Formula & Symmetry & Case & Theory & Remark & Result \\
\hline
Ni$_2$In$_3$ & P-3m1, No. 164 & - & PBE & - & average DOS within approximately ±0.2 eV of the Fermi level 0.350 states/eV per atom \\
ZrTiGe2O8 & Immm & - & r2SCAN & - & Voigt–Reuss–Hill shear modulus 121.3 GPa; VRH-averaged elastic modulus E 309.9 GPa \\
Mg$_2$CdZnS$_4$ & R3m, No. 160 & - & HSEsol & - & calculated widest gap in the density of states around E$_F$ 2.920 eV; calculated energy separation between the highest filled and lowest empty states 2.920 eV \\
1T-titanium diselenide & P-3m1, No. 164 & two-dimensional crystal, 1L & PBEsol & - & average DOS within approximately ±0.2 eV of the Fermi level 0.313 states/eV per atom \\
ordered W$_{0.5}$Mo$_{0.5}$N & P3m1, No. 156 & (11-20) facet, 4.4 Å slab & SevenNet-0 (machine-learned potential) & - & surface energy 1.17 J/m2 \\
In$_3$Al$_3$Sb$_2$PAs$_3$ & P31m, No. 157 & - & SevenNet-0 (machine-learned potential) & - & bulk modulus B$_0$ 53 GPa \\
ScTaFe$_2$ & Fm-3m, No. 225 & $\mathrm{Ni_{Fe}}$, sublattice concentration 1/16 & PET-OMat-S (machine-learned potential) & - & substitution energy E$_{sub}$ 0.00 eV \\
kalsilite KAlSiO$_4$ & P31c, No. 159 & $\mathrm{In_{Si}}$, sublattice concentration 1/6 & r2SCAN & doubtful & substitution energy E$_{sub}$ 8.33 eV \\